Task: estimate the MS-PBEl result for K₂ZnSnSe₄ (space group I4̄2m).
Answer: ΔEf -0.84 eV atom⁻¹

Q: What does HSE06 give for MgZn₃S₂Se₂ (space group R3m)?
A: The ΔEf is -1.05 eV atom⁻¹.

Task: estimate the PBEsol result for Cu₄Fe₃Ni (space group P4̄m2) (remark: doubtful).
Answer: ΔEf 0.12 eV atom⁻¹

Task: estimate the r2SCAN result for PtCu6Pb (space group P-6m2).
Answer: ΔEf 0.04 eV atom⁻¹

Q: What does RPA@r2SCAN give for Cr₃Zn (space group Cmmm)?
A: The ΔEf is 0.08 eV atom⁻¹.

Task: estimate the r2SCAN+rVV10 result for In4NP2Sb (space group P3m1) (remark: doubtful: it includes the strain energy of another functional's geometry).
Answer: ΔEf -0.06 eV atom⁻¹

Q: What does r2SCAN+D3(BJ) give for orthorhombic SiP (space group Cmc21)?
A: The ΔEf is -0.17 eV atom⁻¹.
Measurements on it find a formation enthalpy of -61.9 kJ/mol (298 K).

Task: estimate the PET-OMAD-S+D3(BJ) (machine-learned potential) result for Ga2Al2PSb3 (space group P1) (P1 order with 42% unlike pairs).
Answer: ΔEf -0.11 eV atom⁻¹

Q: What does r2SCAN+D3(BJ) give for As8Te3 (space group R-3m)?
A: The ΔEf is 0.04 eV atom⁻¹.

Q: What does MACE-MPA-0 (machine-learned potential) give for TiPt2CoGe2 (space group P-6m2)?
A: The ΔEf is -0.32 eV atom⁻¹.

Q: What does RPA@r2SCAN give for ZrPt₂Ni (space group I4/mmm) (remark: doubtful: it includes the strain energy of another functional's geometry)?
A: The ΔEf is -0.87 eV atom⁻¹.

Q: What does r2SCAN+D4 give for Cu₃AsS₄ (space group Pc) (remark: doubtful: it includes the strain energy of another functional's geometry)?
A: The ΔEf is -0.27 eV atom⁻¹.
Experimentally, Cu3AsS4 (phase not stated) has a formation enthalpy of -172.2 kJ/mol, or -0.2231 eV/atom (298 K, EMF).

Task: estimate the HSE06 result for Al₂TaC₂ (space group C2/m) (C2/m order) (remark: doubtful: it includes the strain energy of another functional's geometry).
Answer: ΔEf 0.01 eV atom⁻¹

Q: What does r2SCAN give for Co₃Ir₃Al₅Ge (space group Cmm2)?
A: The ΔEf is -0.70 eV atom⁻¹.

Task: estimate the PBEsol result for MgHg5Se2Te4 (space group P3m1).
Answer: ΔEf -0.28 eV atom⁻¹

Q: What does r2SCAN give for LiBi₄Ta₃O₁₄ (space group C2/c)?
A: The ΔEf is -2.30 eV atom⁻¹.